DFT results

According to MACE-MPA-0 (machine-learned potential), Mg3P4Sb2 in #215 has a volume of 25.5 Å³/atom.

According to GGA-PBE, SrMg2P2 in P-3m1 has a volume of 23.4 Å³/atom.

According to r2SCAN+rVV10, PtS5SeSn2 in #8 has a hole mass (harmonic mean over directions) of 0.505 m_e.

According to PBE0@PBE, the Ba-Pb-Bi compound Ba2PbBi2 in #36 (remark: doubtful: the step to a band edge, which was taken from another method's bands, may not hold here) has a theoretical band gap of 0.97 eV.

According to MACE-MPA-0 (machine-learned potential), the Ag-Pb compound AgPb3 in #221 has a formation energy of 0.08 eV/atom.

According to optB88-vdW, the Au-Cu-Sn compound AuCu9Sn2 in #156 (remark: doubtful) has a density of states within about 0.4 eV of the Fermi level of 0.325 states/eV per atom.

According to GGA-PBEsol, cadmium cobalt fluoride (CdCoF4) in #65 (+1.5% shear strain between [001] and [100]) has a net magnetic moment of 0.50 μB/atom.

At the PBE+D3 level, AlO6SbSr2 in #225 (at 5 GPa) shows a theoretical smallest direct gap of 1.935 eV.